First-principles data

Within r2SCAN+rVV10 on rescaled rev-vdW-DF2 geometries, substitutional Rh at the Zr site 4.3 Å below the Si-terminated ZrSi$_{2}$(021) surface (cell axes ordered c < a < b) (remark: the same calculation in rev-vdW-DF2 missed its lab check on pure metals) is found to have a substitution energy of Rh for Zr relative to bulk Rh and bulk Zr of 2.81 eV and an energy change on moving the impurity to this site from an equivalent site 4.6 Å below the surface of 0.17 eV. Within PBEsol on r2SCAN geometries, Pd substituted at the Ru position in non-crystalline Ru$_{50}$Zr$_{50}$ (averaged over sites) (remark: not checked against measurements; a learned potential made the glass) is found to have a substitution energy relative to bulk Pd and bulk Ru of -0.70 eV. a single S-for-Si substitution 3.4 Å under the mixed Si–Ti termination of TiSi(210) (setting with a > c > b) was studied in BEEF-vdW on rescaled rev-vdW-DF2 geometries (remark: the same calculation in rev-vdW-DF2 missed its lab check on pure metals), where its substitution energy ΔE$_{sub}$ (S reservoir: H$_{2}$S gas minus H$_{2}$, Si reservoir: solid Si) equals 0.30 eV and its energy change on moving the impurity to this site from an equivalent site 5.0 Å below the surface equals -0.09 eV. Within RPBE on rescaled rev-vdW-DF2 geometries, Rh_Ni in the outermost plane of the ferromagnetic Ni(100) surface (remark: the same calculation in rev-vdW-DF2 missed its lab check on pure metals) is found to have a ΔE for host + Rh(s) → host with Rh replacing one Ni + Ni(s, ferromagnetic) of 0.03 eV and an energy change on moving the impurity to this site from an equivalent site 5.2 Å below the surface of -0.05 eV. a single Pd-for-Al substitution 2.2 Å under the mixed Al–Ir termination of IrAl(110) was studied in RPBE on rescaled rev-vdW-DF2 geometries (remark: the same calculation in rev-vdW-DF2 missed its lab check on pure metals), where its substitution energy of Pd for Al relative to bulk Pd and bulk Al equals 2.96 eV and its energy change on moving the impurity to this site from an equivalent site 4.4 Å below the surface equals -0.08 eV. Within PBEsol on r2SCAN geometries, Hf substituted at the W position in non-crystalline W$_{64}$B$_{20}$N$_{16}$ (averaged over sites) (remark: not checked against measurements; a learned potential made the glass) is found to have a substitution energy relative to bulk Hf and bulk W of -0.51 eV. Within r2SCAN+rVV10 on rescaled rev-vdW-DF2 geometries, substitutional Cu at the Ni site 1.4 Å below the Al-terminated NiAl(100) surface (remark: the same calculation in rev-vdW-DF2 missed its lab check on pure metals; the clean slab may be magnetic) is found to have a ΔE for host + Cu(s) → host with Cu replacing one Ni + Ni(s, ferromagnetic) of 0.89 eV. the Al-terminated Al$_{3}$Ta(110) slab with Rh substituted at one Al site 4.0 Å below the surface was studied in r2SCAN+rVV10 on rescaled rev-vdW-DF2 geometries (remark: the same calculation in rev-vdW-DF2 missed its lab check on pure metals), where its substitution energy of Rh for Al relative to bulk Rh and bulk Al equals 0.90 eV. Within rev-vdW-DF2, Pd in place of one Si atom in the top plane of the Ni/Si-terminated NiSi(010) surface (axes b < a < c) (remark: this method missed its lab check on pure metals) is found to have a substitution energy of Pd for Si relative to bulk Pd and bulk Si of 0.51 eV and an energy change on moving the impurity to this site from an equivalent site 5.0 Å below the surface of -0.94 eV. a substitutional Mg impurity at a lattice site 2.3 Å beneath the (10$\bar{1}$1) surface of Ru was studied in rev-vdW-DF2 (remark: this method missed its lab check on pure metals), where its substitution energy of Mg for Ru relative to bulk Mg and bulk Ru equals 0.72 eV and its energy change on moving the impurity to this site from an equivalent site 4.4 Å below the surface equals 0.10 eV. Ag in place of one Ti atom 1.3 Å below the Si-terminated C49-TiSi2(021) surface (axes a < c < b, Ag relaxes off the site) was studied in r2SCAN+rVV10 on rescaled rev-vdW-DF2 geometries (remark: the same calculation in rev-vdW-DF2 missed its lab check on pure metals; the real surface would probably be partly covered by its own adatoms), where its substitution energy of Ag for Ti relative to bulk Ag and bulk Ti equals 2.79 eV and its energy change on moving the impurity to this site from an equivalent site 4.5 Å below the surface equals -1.69 eV. Within PBEsol on r2SCAN geometries, Nb on Ti's site in amorphous Ti42Si8N50 (mean over sites) (remark: not checked against measurements; a learned potential made the glass) is found to have a substitution energy relative to bulk Nb and bulk Ti of 1.09 eV. substitutional Pd at the Pt site 4.0 Å below the Si-terminated PtSi(011) surface (axes chosen so that b < a < c) was studied in BEEF-vdW on rescaled rev-vdW-DF2 geometries (remark: the same calculation in rev-vdW-DF2 missed its lab check on pure metals), where its substitution energy of Pd for Pt relative to bulk Pd and bulk Pt equals 0.23 eV. Mg-substituted hexagonal MoSi$_{2}$(10$\bar{1}$1) (one Mo site, 4.6 Å below the Si-terminated surface) was studied in RPBE on rescaled rev-vdW-DF2 geometries (remark: the same calculation in rev-vdW-DF2 missed its lab check on pure metals), where its substitution energy of Mg for Mo relative to bulk Mg and bulk Mo equals 2.65 eV. Within r2SCAN meta-GGA, Ge substituted at the Mo position in non-crystalline MoN (averaged over sites) (remark: not checked against measurements; a learned potential made the glass) is found to have a substitution energy relative to bulk Ge and bulk Mo of 2.28 eV. Rh in place of one Mo atom 3.0 Å below the Mo(100) surface was studied in RPBE on rescaled rev-vdW-DF2 geometries (remark: the same calculation in rev-vdW-DF2 missed its lab check on pure metals), where its substitution energy of Rh for Mo relative to bulk Rh and bulk Mo equals 0.58 eV and its energy change on moving the impurity to this site from an equivalent site 4.6 Å below the surface equals 0.22 eV.